* Rb2LiCoCl6 (P-3m1), (11-20) surface, 6.8 Å film: HSE06 hybrid DFT γ_surf 0.2 J/m2
* W2CoNi (C2/m), (010) slab, 8.3 Å thick film: MACE-MPA-0 (machine-learned potential) γ_surf 2.6 J/m2
* Sc5BiSe4 (Immm), (001) slab, 9.7 Å thick film: BEEF-vdW (remark: doubtful: it includes the strain energy of another functional's geometry) γ_surf 0.8 J/m2
* Zr5Ru (C2/m), (100) slab, 5.1 Å thick film: optB88-vdW (remark: doubtful: it includes the strain energy of another functional's geometry) γ_surf 1.7 J/m2
* AlBiS2 (R-3m), (11-20) slab, 10.5 Å thick film: r2SCAN+SOC (remark: doubtful: it includes the strain energy of another functional's geometry) γ_surf 0.4 J/m2
* Au6CuSn12 (R-3), (11-20) surface, 12.1 Å film: r2SCAN+rVV10 γ_surf 0.8 J/m2
* Ag3PTe4 (Pmn21), (100) slab, 17.3 Å thick film: SOGGA (remark: doubtful: it includes the strain energy of another functional's geometry) γ_surf 0.2 J/m2
* SrCuAs (P63/mmc), (11-20) slab, 6.3 Å thick film: DFT (PBEsol) γ_surf 1.0 J/m2
* KRh2P2 (I4/mmm), (101) slab, 7.4 Å thick film: r2SCAN meta-GGA γ_surf 1.1 J/m2
* La2Sc3 (R-3m), (11-20) slab, 3.4 Å thick film: DFT (PBEsol) γ_surf 1.2 J/m2
* CdGeO3 (cadmium metagermanate) (C2/c), (001) slab, 5.3 Å thick film: MACE-MPA-0 (machine-learned potential) γ_surf 0.7 J/m2
* L21 Ni2CuSb, (110) slab, 6.3 Å thick film: r2SCAN meta-GGA γ_surf 1.1 J/m2
* CaTi2N3 (Immm), (010) slab, 8.3 Å thick film: mBEEF (remark: doubtful: it includes the strain energy of another functional's geometry) γ_surf 1.2 J/m2
* PdAgO2 (C2/m), (100) slab, 11.5 Å thick film: r2SCAN meta-GGA γ_surf 1.0 J/m2
* Mg2CdZnTe4 (R3m), (11-20) surface, 11.2 Å film: r2SCAN meta-GGA γ_surf 0.3 J/m2
* AgCuSb (P4/nmm), (100) slab, 12.5 Å thick film: DFT (PBEsol) γ_surf 0.8 J/m2